## A15 V<sub>3</sub>Au (space group Pm-3n)
r²SCAN results
DOS within ~0.2 eV of E<sub>F</sub>: 1.625 states/eV per atom

## YZr<sub>2</sub>Al<sub>4</sub> (space group I4/mmm)
r²SCAN results
DOS within ~0.2 eV of E<sub>F</sub>: 0.879 states/eV per atom

## SrLaFe<sub>2</sub>O<sub>5</sub> (space group P4/mmm)
r²SCAN results
DOS within ~0.2 eV of E<sub>F</sub>: 0.229 states/eV per atom
spin polarization near the Fermi level: -61.52 %
maximum site-projected spin moment: 3.713 μB

## Sn<sub>3</sub>CdS<sub>4</sub> (space group Pm-3m), biaxial ε<sub>∥</sub> = -2.4%, (001) plane
PBEsol results
DOS within ~0.2 eV of E<sub>F</sub>: 0.162 states/eV per atom
energy relative to the unstrained structure: 15.43 meV/atom
mean in-plane stress σ<sub>∥</sub> (positive = tensile): -4.446 GPa

## Ni<sub>5</sub>Co<sub>2</sub>Sn (space group I4/mmm), pressure: 2.5 GPa
HSE06 results
DOS within ~0.2 eV of E<sub>F</sub>: 0.365 states/eV per atom
spin polarization near the Fermi level: -35.60 %
maximum site-projected spin moment: 2.256 μB

## RuIr<sub>6</sub>Ni (space group P4/mmm)
LDA (VWN) results
DOS within ~0.2 eV of E<sub>F</sub>: 1.031 states/eV per atom

## Y<sub>4</sub>STe<sub>5</sub> (space group C2/m), lattice fixed to that of Sc<sub>4</sub>STe<sub>5</sub>
HISS results
DOS within ~0.2 eV of E<sub>F</sub>: 0.156 states/eV per atom

## InB3NP3 (space group Pm), at 12 GPa
HSEsol results
DOS within ~0.2 eV of E<sub>F</sub>: 0.155 states/eV per atom

## Mn<sub>2</sub>SbBi (space group R-3m), lattice fixed to that of Sc<sub>2</sub>SbBi
SOGGA results
DOS within ~0.2 eV of E<sub>F</sub>: 0.408 states/eV per atom
average band velocity magnitude at E<sub>F</sub>: 6.982 10⁵ m/s
spin polarization near the Fermi level: 32.16 %
maximum site-projected spin moment: 3.941 μB

## Rh<sub>2</sub>NiCuAl<sub>4</sub> (space group Amm2), pressure: 5 GPa
r²SCAN results
DOS within ~0.2 eV of E<sub>F</sub>: 0.357 states/eV per atom

## L10 FeNi
r2SCAN-L results
DOS within ~0.2 eV of E<sub>F</sub>: 0.597 states/eV per atom
average band velocity magnitude at E<sub>F</sub>: 5.020 10⁵ m/s
spin polarization near the Fermi level: -52.13 %
maximum site-projected spin moment: 2.720 μB
measured: Fe0.5Ni0.5 (alloy, Fm-3m): ordered moment 2.6 μB (for Fe, neutron diffraction and magnetometry)

## Ba3CaLa2N4 (space group Pm), at 3 GPa
r²SCAN results
DOS within ~0.2 eV of E<sub>F</sub>: 0.312 states/eV per atom